Calculated properties

Task: estimate the r2SCAN+rVV10 result for the reaction O-H* + Hf(NMe2)4 → O-Hf(NMe2)3* + HNMe2 (Hf(NMe2)4 = tetrakis(dimethylamido)hafnium) at a full inhibitor layer of 1,2,4-triazole (bound by triazole + OH* → C2H2N3* + H2O; 3.4 per nm²), less one molecule per cell, on amorphous SiO2 with 4.1×10¹⁴ OH/cm² (surface cell area 1.45 nm²) (remark: not checked against measurements; from a constrained structure, not a true saddle; one patch of a glass that a learned potential made; the slab has a lower form).
Answer: energy of the transition state with respect to the separated reactants -1.42 eV

Task: estimate the optB88-vdW//r2SCAN+rVV10 result for the reaction O-H* + Ru(tmm)(CO)3 → O-Ru(CO)3(tmm·H)* (Ru(tmm)(CO)3 = tricarbonyl(trimethylenemethane)ruthenium) at a full inhibitor layer of (dimethylamino)trimethylsilane (bound by SiMe3(NMe2) + H* → SiC3H9* + C2H7N; 3.0 per nm²), less one molecule per cell, on hydroxylated m-ZrO2(-111) with 4.5 × 10¹⁴ bridging OH/cm² (surface cell area 1.33 nm²) (remark: not checked against measurements).
Answer: energy of the transition state with respect to the separated reactants 0.33 eV, ΔE‡ (from the adsorbed state) 1.31 eV, TS energy on the inhibited surface relative to that on the uninhibited surface, each at its best site 0.20 eV and reaction energy from the separated reactants to the adsorbed products -0.17 eV

Task: estimate the r2SCAN on r2SCAN+rVV10 geometries result for the reaction Si-O + HBr → Si-Br + H-O of one molecule with one Si-O bond in Si32C16O48H32 supercell representing OSG (SiCOH) with one CH2 bridge per three oxygen bridges (average of 3 typical bonds) (remark: barely checked against measurements; the glass is a bond-switching model; probably about 0.2 eV too low, to judge by coupled cluster on molecules; at some sites the attacked bond doesn't fully break).
Answer: transition state energy E_TS (referenced to the free gas and pristine glass) 1.82 eV and E_a (from the molecule's lowest state next to the bond) 1.46 eV

Task: estimate the r2SCAN+rVV10 result for the reaction Ru(tmm)(CO)3 → C7H5O3Ru* + H* (by C-H scission; Ru(tmm)(CO)3 = tricarbonyl(trimethylenemethane)ruthenium) at a full inhibitor layer of butanal (bound by butanal → C4H7O* + ½ H2; 5.9 per nm²) on bare Mo(110) surface (surface cell area 1.54 nm²) (remark: not checked against measurements; a higher saddle may lie on the way; an unconfirmed saddle; the inhibitors move aside, over an unknown barrier).
Answer: energy of the transition state with respect to the separated reactants 2.92 eV, ΔE‡ (from the adsorbed state) 3.41 eV and TS energy on the inhibited surface relative to that on the uninhibited surface, each at its best site 8.10 eV

Q: What does r2SCAN+rVV10 give for the reaction Si-C + H2O → Si-OH + H-C of one molecule with one Si-C bond in amorphous SiCN:H dielectric whose H atomic fraction is 21% (represented by Si46N32C26H28) (at one 1.92 Å bond picked as typical, with the attacked Si bonded to 1 H, 1 N and 2 C, and the leaving C to 4 Si at angles of 97°, 111° and 119° to the bond) (remark: barely checked against measurements; the glass is a bond-switching model; this glass's gap and easiest reactions may be those of defects; probably about 0.2 eV too low, to judge by coupled cluster on molecules)?
A: The transition state energy E_TS (referenced to the free gas and pristine glass) is 1.07 eV and the E_a (from the molecule's lowest state next to the bond) is 1.63 eV.

Task: estimate the rev-vdW-DF2//r2SCAN+rVV10 result for the reaction Mo(CO)6 → Mo(CO)5* + CO at a full inhibitor layer of pyridine (bound by pyridine → pyridine*; 0.9 per nm²) on amorphous Al2O3 with 7.2 OH per nm² (1.11 nm² cell) (remark: not checked against measurements; one patch of a glass that a learned potential made; the slab has a lower form).
Answer: energy of the transition state with respect to the separated reactants 0.31 eV, ΔE‡ (from the adsorbed state) 1.01 eV, reaction energy from the separated reactants to the adsorbed products -0.24 eV and overall reaction energy, separated reactants to separated products 0.05 eV

Task: estimate the rev-vdW-DF2//r2SCAN+rVV10 result for the reaction HfCl4 → HfCl3* + Cl* at a full inhibitor layer of butanoic acid (bound by nPrCOOH → C4H7O2* + ½ H2; 6.3 per nm²), less one molecule per cell, on bare Ru(0001) surface (surface cell area 1.57 nm²) (remark: not checked against measurements; from a constrained structure, not a true saddle; the inhibitors move aside, over an unknown barrier; the top may be a constrained point on the way into the layer).
Answer: energy of the transition state with respect to the separated reactants 0.62 eV and TS energy on the inhibited surface relative to that on the uninhibited surface, each at its best site 2.95 eV

Task: estimate the ωB97M-V//r2SCAN+rVV10 result for the reaction O-H* + HfCl4 → O-HfCl3* + HCl at a full inhibitor layer of (dimethylamino)trimethylsilane (bound by SiMe3(NMe2) + H* → SiC3H9* + C2H7N; 3.4 per nm²), less one molecule per cell, on amorphous TiO2 with 4.1×10¹⁴ OH/cm² (surface cell area 1.46 nm²) (remark: not checked against measurements; one patch of a glass that a learned potential made).
Answer: energy of the transition state with respect to the separated reactants -0.88 eV, ΔE‡ (from the adsorbed state) 1.09 eV, TS energy on the inhibited surface relative to that on the uninhibited surface, each at its best site 0.56 eV, reaction energy from the separated reactants to the adsorbed products -1.15 eV and overall reaction energy, separated reactants to separated products -0.89 eV

Q: What does rev-vdW-DF2 on r2SCAN+rVV10 geometries give for the reaction Si-CH3 + H2 → Si-H + CH4 of one molecule with one Si-CH3 bond in amorphous Si40C44H60 (SiC:H, [H] = 42 at.%) (average of 3 typical bonds) (remark: barely checked against measurements; the glass is a bond-switching model; probably about 0.2 eV too low, to judge by coupled cluster on molecules)?
A: The transition state energy E_TS (referenced to the free gas and pristine glass) is 2.89 eV and the E_a (from the molecule's lowest state next to the bond) is 2.77 eV.

Q: What does r2SCAN+rVV10 give for the reaction Se-Se + HF → Se-F + H-Se of one molecule with one Se-Se bond in a-GeSe2 (search over bonds of this kind, lowest result) (remark: barely checked against measurements; a learned potential made the glass; probably about 0.2 eV too low, to judge by coupled cluster on molecules)?
A: The transition state energy E_TS (referenced to the free gas and pristine glass) is 0.87 eV.

Q: What does r2SCAN+rVV10 give for the reaction [C8H17S]* + Ru(tmm)(CO)3 → [C8H17S]Ru(tmm)(CO)2* + CO (Ru(tmm)(CO)3 = tricarbonyl(trimethylenemethane)ruthenium) at a full inhibitor layer of 1-octanethiol (bound by OctSH → C8H17S* + ½ H2; 6.1 per nm²) on bare Cu(111) surface (surface cell area 1.48 nm²) (remark: not checked against measurements; from a constrained structure, not a true saddle)?
A: The energy of the transition state with respect to the separated reactants is 9.09 eV and the ΔE‡ (from the adsorbed state) is 9.40 eV.

Q: What does rev-vdW-DF2//r2SCAN+rVV10 give for the reaction O-H* + Hf(NMe2)4 → O-Hf(NMe2)3* + HNMe2 (Hf(NMe2)4 = tetrakis(dimethylamido)hafnium) on amorphous InGaZnO4 with 6.9×10¹⁴ OH/cm² (surface cell area 1.16 nm²) (remark: r2SCAN+rVV10 missed its lab check on barriers; a lower path may exist; one patch of a glass that a learned potential made; the slab has a lower form)?
A: The energy of the transition state with respect to the separated reactants is -1.63 eV.

Task: estimate the rev-vdW-DF2//r2SCAN+rVV10 result for the reaction Mo(C6H6)2 → C12H11Mo* + H* (by C-H scission) at a full inhibitor layer of bis(dimethylamino)dimethylsilane (bound by SiMe2(NMe2)2 → SiC4H12N* + C2H6N*; 1.3 per nm²) on bare W(110) surface (surface cell area 1.48 nm²) (remark: not checked against measurements; a structure isn't fully relaxed; the inhibitors move aside, over an unknown barrier).
Answer: energy of the transition state with respect to the separated reactants 0.67 eV, TS energy on the inhibited surface relative to that on the uninhibited surface, each at its best site 3.86 eV and reaction energy from the separated reactants to the adsorbed products 0.11 eV

Task: estimate the HSE06-D3(BJ)//r2SCAN+rVV10 result for the reaction Hf(NEtMe)4 → HfC12H32N4(H)* (in which the surface's O-H bond parts, with what it took from the surface in brackets; Hf(NEtMe)4 = tetrakis(ethylmethylamido)hafnium) at a full inhibitor layer of bis(dimethylamino)dimethylsilane (bound by SiMe2(NMe2)2 + H* → SiC4H12N* + C2H7N; 1.7 per nm²), less one molecule per cell, on amorphous HfO2 with 6.7×10¹⁴ OH/cm² (surface cell area 1.19 nm²) (remark: not checked against measurements; one patch of a glass that a learned potential made).
Answer: energy of the transition state with respect to the separated reactants -1.63 eV and TS energy on the inhibited surface relative to that on the uninhibited surface, each at its best site 0.13 eV

Task: estimate the r2SCAN+rVV10 result for the reaction Si-H + HF → Si-F + H2 of one molecule with one Si-H bond in hydrogenated amorphous silicon, with 10% H (modelled as H12Si108) (mean over 3 typical bonds) (remark: barely checked against measurements; a learned potential made the glass; some cells of the glass have a lower form; probably about 0.2 eV too low, to judge by coupled cluster on molecules).
Answer: transition state energy E_TS (referenced to the free gas and pristine glass) 1.26 eV

Task: estimate the r2SCAN on r2SCAN+rVV10 geometries result for the reaction Si-O + HF → Si-F + H-O of one molecule with one Si-O bond in low-k organosilicate glass (SiCOH) with a 1:1 CH3:Si ratio (Si22C22O33H66 supercell) (one bond chosen as representative, 1.63 Å long, coordination 3 O + 1 C at the attacked Si and 2 Si at the leaving O, angle at that O 148°) (remark: barely checked against measurements; the glass is a bond-switching model; probably about 0.2 eV too low, to judge by coupled cluster on molecules; a higher saddle may lie on the way).
Answer: transition state energy E_TS (referenced to the free gas and pristine glass) 0.98 eV and E_a (from the molecule's lowest state next to the bond) 1.27 eV